DFT results

[harmonic transition-state theory on optB88-vdW//rev-vdW-DF2] the reaction Me-amd* + N2H4* → HMe-amd* + NH2NH* on Rh(111), HMe-amd: N,N'-dimethylacetamidine, Me-amd: N,N'-dimethylacetamidinate (remark: the same calculation in rev-vdW-DF2 missed its lab check on barriers): log10 of the forward rate constant in s⁻¹ (200 °C, per site at unit coverages) = 6.4, log10 of the forward rate constant in s⁻¹ (300 °C, per site at unit coverages) = 7.1, log10 of the forward rate constant in s⁻¹ (400 °C, per site at unit coverages) = 7.6, log10 of the backward rate constant in s⁻¹ (300 °C, per site at unit coverages) = 7.0
[harmonic transition-state theory on optB88-vdW//rev-vdW-DF2] SiI(ads) → I(ads) + Si(ads) on δ-Ni2Si(100) (Ni-terminated, cell axes b < a < c) (remark: the same calculation in rev-vdW-DF2 missed its lab check on barriers; a bond is so stretched that an adsorbate may be little more than its pieces): log10 of the forward rate constant in s⁻¹ (200 °C) = 10.3, log10 of the forward rate constant in s⁻¹ (300 °C) = 10.6, log10 of the forward rate constant in s⁻¹ (400 °C) = 10.9
[harmonic transition-state theory on optB88-vdW//rev-vdW-DF2] surface reaction BH3_ads → BH2_ads + H_ads on single-crystal Ni(111) (remark: the same calculation in rev-vdW-DF2 missed its lab check on barriers): log10 of the forward rate constant in s⁻¹ (200 °C) = 11.3, log10 of the forward rate constant in s⁻¹ (300 °C) = 11.7, log10 of the forward rate constant in s⁻¹ (400 °C) = 12.0, log10 of the backward rate constant in s⁻¹ (300 °C, per site at unit coverages) = 10.4, log10 of the reaction probability per collision from the gas (300 °C) = 0.0
[harmonic transition-state theory on r2SCAN+rVV10//rev-vdW-DF2] dissociation of adsorbed CH2NH to adsorbed CH2 and NH on Si-terminated TiSi(210) (lattice constants b < c < a) (remark: the same calculation in rev-vdW-DF2 missed its lab check on barriers): log10 of the forward rate constant in s⁻¹ (200 °C) = 3.1, log10 of the forward rate constant in s⁻¹ (300 °C) = 5.0, log10 of the forward rate constant in s⁻¹ (400 °C) = 6.4, log10 of the backward rate constant in s⁻¹ (300 °C, per site at unit coverages) = -6.4, log10 of the reaction probability per collision from the gas (300 °C) = 0.0
[harmonic transition-state theory on rev-vdW-DF2] the reaction CH3OH* + F* → CH3O* + HF* on Mo(110) precovered with 10.7 F per nm², 1.12 nm² cell (remark: this method missed its lab check on clean surfaces' barriers; the layer rearranges into a lower form than its reference; the layer rearranges into a higher form than its reference, and a lower one may exist; the layer has a lower arrangement that the search missed): log10 of the forward rate constant in s⁻¹ (200 °C, per site at unit coverages) = 10.6, log10 of the forward rate constant in s⁻¹ (300 °C, per site at unit coverages) = 11.1, log10 of the forward rate constant in s⁻¹ (400 °C, per site at unit coverages) = 11.5
[harmonic transition-state theory on rev-vdW-DF2] reaction of the adsorbed tetramethylethylenediamine complex Co(tmeda)Cl2 with adsorbed AlI2 to yield the adsorbates Co(tmeda)Cl and AlClI2 on CoAl(110) terminated by aluminum and cobalt, tmeda: tetramethylethylenediamine (remark: this method missed its lab check on barriers; a bond is so stretched that an adsorbate may be little more than its pieces; the barrier may be far too high, as the path may not begin at the reactant's lowest pose; further bonds break past the saddle): log10 of the forward rate constant in s⁻¹ (200 °C, per site at unit coverages) = 2.1, log10 of the forward rate constant in s⁻¹ (300 °C, per site at unit coverages) = 3.9, log10 of the forward rate constant in s⁻¹ (400 °C, per site at unit coverages) = 5.1
[harmonic transition-state theory on rev-vdW-DF2] reaction HN(CH3)2* → N(CH3)2* + H* on Si-terminated ZrSi2(021) (axes c < a < b) (remark: this method missed its lab check on barriers): log10 of the forward rate constant in s⁻¹ (200 °C) = 6.8, log10 of the forward rate constant in s⁻¹ (300 °C) = 7.9, log10 of the forward rate constant in s⁻¹ (400 °C) = 8.7, log10 of the backward rate constant in s⁻¹ (300 °C, per site at unit coverages) = -0.7, log10 of the reaction probability per collision from the gas (300 °C) = -0.7
[harmonic transition-state theory on rev-vdW-DF2] dissociation of adsorbed N2H4 to adsorbed NH2NH and H on Ru(0001) with 1.9 preadsorbed acetylacetonate ligands per nm², 1.59 nm² cell, acac: acetylacetonate (remark: this method missed its lab check on clean surfaces' barriers; the barrier may be far too high, as the path may not begin at the reactant's lowest pose): log10 of the forward rate constant in s⁻¹ (200 °C) = 0.9, log10 of the forward rate constant in s⁻¹ (300 °C) = 3.2, log10 of the forward rate constant in s⁻¹ (400 °C) = 4.8, log10 of the backward rate constant in s⁻¹ (300 °C, per site at unit coverages) = 1.9
[harmonic transition-state theory on r2SCAN+rVV10//rev-vdW-DF2] the reaction CH* → C* + H* on W(110) (remark: the same calculation in rev-vdW-DF2 missed its lab check on barriers): log10 of the forward rate constant in s⁻¹ (200 °C) = 0.7, log10 of the forward rate constant in s⁻¹ (300 °C) = 2.9, log10 of the forward rate constant in s⁻¹ (400 °C) = 4.4, log10 of the backward rate constant in s⁻¹ (300 °C, per site at unit coverages) = 2.6
[harmonic transition-state theory on rev-vdW-DF2] the reaction Ta(HBr)(NH)Br3* → Ta(NH)Br3* + HBr* on N-terminated ε-TaN(10-11) (remark: this method missed its lab check on barriers): log10 of the forward rate constant in s⁻¹ (200 °C) = 11.2, log10 of the forward rate constant in s⁻¹ (300 °C) = 11.4, log10 of the forward rate constant in s⁻¹ (400 °C) = 11.5, log10 of the backward rate constant in s⁻¹ (300 °C, per site at unit coverages) = 2.5
[harmonic transition-state theory on RPBE//rev-vdW-DF2] scission of surface-bound CHCHCCCH into surface-bound CHCHC and CHC on the Co/Si termination of CoSi(100): log10 of the forward rate constant in s⁻¹ (200 °C) = 1.1, log10 of the forward rate constant in s⁻¹ (300 °C) = 3.3, log10 of the forward rate constant in s⁻¹ (400 °C) = 4.8, log10 of the backward rate constant in s⁻¹ (300 °C, per site at unit coverages) = 7.4
[harmonic transition-state theory on RPBE//rev-vdW-DF2] CH2NCH* dissociation to CH2N* + CH* on TaSi2(10-12)-Si (remark: the surface itself rearranges; the barrier may be far too high, as the path may not begin at the reactant's lowest pose): log10 of the forward rate constant in s⁻¹ (200 °C) = 2.6, log10 of the forward rate constant in s⁻¹ (300 °C) = 4.5, log10 of the forward rate constant in s⁻¹ (400 °C) = 5.8, log10 of the backward rate constant in s⁻¹ (300 °C, per site at unit coverages) = -1.6